Calculated properties

| Compound | Functional | Result |
|---|---|---|
| Pd3Te2(010) [Cmcm] with a Ni2In3(0001) [P-3m1] overlayer, coincidence cell 4 | r²SCAN+rVV10 | shortest film–substrate distance 2.51 angstrom; work function of Ni2In3 minus that of Pd3Te2 -0.400 eV |
| SrZn2As2(0001) [P-3m1] with a Mg(0001) [P6_3/mmc] overlayer | r²SCAN+rVV10 | shortest film–substrate distance 2.68 angstrom; interface dipole potential step ΔV -0.491 eV |